DFT results

Rh_i in amorphous SiO2, charge state +1, averaged over the lowest-energy site in each cell; DFT (r2SCAN) (remark: this method missed its lab check; a learned potential made the glass); distance from Rh to its nearest atom 2.30 Å
Si (Fd-3m, No. 227), Rh_Si at the 30° Shockley partial, Burgers vector 1/6⟨112⟩, line along ⟨110⟩, glide plane (111), core structure: glide set, with its core atoms paired along the line, one defect per 15.4 Å of line; DFT (r2SCAN); distance from Rh to its nearest atom (at the core, charge -1) 2.28 Å; Löwdin charge of Rh (at the core, charge -1) 0.18 e; distance of its best site from the core's centre (charge -1) 0.7 Å; excess Voronoi volume of its best site in the clean core (charge -1) 1.9 %
excess Rh atom dissolved in methylated organosilicate (SiCOH), one –CH3 per Si, charge state +1, averaged over the lowest-energy site in each cell; DFT (r2SCAN) (remark: this method missed its lab check; the glass is a bond-switching model); distance from Rh to its nearest atom 2.09 Å
interstitial Rh atom in amorphous hydrogenated silicon carbonitride, a-SiCN:H, containing 39 at.% H, charge state +2, averaged over the lowest-energy site in each cell; DFT (r2SCAN) (remark: this method missed its lab check; the glass is a bond-switching model); distance from Rh to its nearest atom 1.63 Å
W (Im-3m, No. 229), substitutional Rh (W site) at the 1/2⟨111⟩ dislocation of screw character, Burgers vector b = 1/2⟨111⟩, ξ = ⟨111⟩, linear defect density of 1 per 8.2 Å; DFT-PBEsol; distance from Rh to its nearest atom (at the core) 2.66 Å; Löwdin charge of Rh (at the core) 0.19 e; distance of its best site from the core's centre 1.5 Å; excess Voronoi volume of its best site in the clean core 3.4 %
an extra Rh atom in amorphous HfO2, charge +2, mean over cells' lowest sites; DFT (r2SCAN) (remark: this method missed its lab check; a learned potential made the glass); distance from Rh to its nearest atom 2.00 Å
Ta (Im-3m, No. 229), substitutional Rh (Ta site) at the 1/2⟨111⟩ dislocation of screw character, Burgers vector b = 1/2⟨111⟩, ξ = ⟨111⟩, linear defect density of 1 per 8.5 Å; DFT-PBEsol; distance from Rh to its nearest atom (at the core) 2.75 Å; Löwdin charge of Rh (at the core) 0.26 e; distance of its best site from the core's centre 5.8 Å; excess Voronoi volume of its best site in the clean core -0.3 %